With DFT-r2SCAN, we obtain for Ti2TaPt (space group P42/mmc) a quadrupole coupling size (Ta) of 1447 MHz and a highest NQR line (Ta) of 310 MHz.